DFT results

At the r2SCAN+U level, Ca9Y3Co4O24 in P1 shows a formation energy of -2.4 eV atom⁻¹.
At the r2SCAN+rVV10 level, YSnTe in P4/nmm shows a L* value of 66, an a* coordinate in CIELAB color space of 17, a colour coordinate b* of -1 and a chroma C* of 17.
According to r2SCAN shifted to the HSE06 gap, GaPO4·H2O in C2/c has a refractive index (589 nm, 44° from c) of 1.63, a refractive index n along [010] at λ = 589 nm of 1.65 and a refractive index at 589 nm in a direction 20° from the a axis of 1.70.
According to r2SCAN+U shifted to the HSE06 gap, Li4FeAlO6 in C2 has a direct-transition absorption onset at α = 1 × 10⁴ cm⁻¹ of 2.93 eV, a theoretical absorption onset relative to the band gap of 0.09 eV, a direct-transition absorption onset at α = 10 × 10⁴ cm⁻¹ of 3.07 eV, a direct optical absorption coefficient α at λ = 589 nm of 0.00 per μm and a maximum theoretical PV efficiency for a 0.5-micrometer-thick absorber (direct absorption only) of 5.5 %.